First-principles data

ordered Sc₀.₇₅In₀.₂₅N (No. 65) by HSE03 => calculated direct band gap 1.641 eV